Calculated properties

DFT (r2SCAN) predicts that Ag2ZnSiS4 (Pc) has a shear modulus of 20 GPa and a tensile modulus of 56 GPa. DFT (r2SCAN) predicts that YbMg$_2$Nb$_6$O$_{11}$ (P$\bar{3}$m1, trigonal) has an atomic volume of 12 Å3/atom. hybrid DFT (HSE06) predicts that ScNb$_3$O$_6$ (P6$_3$/mcm, hexagonal) has an atomic volume of 12 Å3/atom. r2SCAN+rVV10 gives LaIr$_2$CdBi$_2$ (P$\bar{4}$m2, tetragonal) a compression modulus of 102 GPa. Boltzmann equation in r2SCAN predicts that Ag$_4$MgCdGe$_2$Te$_8$ (P$\bar{4}$, tetragonal) (temperature: 300) has a BTE-calculated mean phonon thermal conductivity κ$_{ph}$ at 300 K using the r²SCAN functional of 0.96 W/m-K, a r2SCAN BTE phonon thermal conductivity κ$_{ph}$ in the direction of poorest heat conduction at 300 K of 0.91 W/m-K, a κ$_L$,max/κ$_L$,min at 300 K (r2SCAN, BTE) of 1.09 and an average phonon linewidth-to-frequency ratio at 300 K from the Boltzmann transport equation with r2SCAN of 4.51 %. DFT (r2SCAN) predicts that Y$_2$ScIrS$_6$ (P2$_1$/c, monoclinic) has a shear modulus of 45 GPa and a tensile modulus of 116 GPa. r2SCAN+rVV10 gives MgZnGe$_2$As$_4$ (Pc, monoclinic) a compression modulus of 66 GPa. DFT (r2SCAN) gives FeB (P-6m2) a D$_{calc}$ of 6.89 g/cc, a cohesive energy (E$_{coh}$) of 5.36 eV atom⁻¹ and a N(E$_F$) of 0.337 per eV per atom. Measurements on FeB (Pnma) find a density of 6.75 g/cm³. DFT (r2SCAN) predicts that the (11-20) surface of Cu4Cd2Zn (R-3) has an E$_{surf}$ of 1.3 J/m². r2SCAN+U predicts that CrTaO$_4$ (110) (P$\bar{4}$2$_1$m, tetragonal) has an ionization energy of 6.9 eV. a photodiode's simulation (drift-diffusion, with HSE06's gap and AMSET on r2SCAN's bands) predicts that scheelite CaWO$_4$ has a photodiode 3 dB bandwidth of 0.30 GHz, a product of 3 dB bandwidth and QE of 0.30 GHz, a saturation photocurrent density of 24.9 A/cm² and a quantum efficiency under 193 nm illumination of 100 %. DFT (r2SCAN) predicts that ScAl$_{20}$N$_{19}$ (P3m1, trigonal) has an atomic volume of 11 Å3/atom. DFT (r2SCAN) predicts that NaCoGe$_2$O$_6$ (P$\bar{3}$1m, trigonal) (temperature: 300) has a largest principal value of the r2SCAN BTE lattice thermal conductivity tensor at 300 K of 22.04 W/m-K, an average lattice thermal conductivity κ$_L$ at 300 K without isotope scattering (Boltzmann transport equation, r2SCAN) of 15.64 W/m-K, a four-phonon contribution to the total scattering rate of heat-carrying phonons at 300 K (BTE, r2SCAN) of 11.1 %, a phonon mean-free-path at a normalised accumulated thermal conductivity of 0.5 at 300 K (Peierls–Boltzmann equation, r²SCAN) of 36.8 nm, an aa component of the lattice thermal conductivity tensor at 300 K (BTE with r2SCAN force constants) of 22.04 W/m-K and a b-axis κ$_l$ at T = 300 K obtained by solving the BTE with the r²SCAN functional of 22.04 W/m-K. DFT (r2SCAN) gives Nb$_5$BeSi$_2$ (I4/mcm, tetragonal) an atomic volume of 16 Å3/atom. r2SCAN+rVV10 predicts that the (110) surface of Cs2Sn2Te5 (C2/c) has an E$_{surf}$ of 0.2 J/m². DFT (r2SCAN) gives TiSnF$_6$ (11$\bar{2}$6) (R$\bar{3}$, rhombohedral) an ionization energy of 7.5 eV.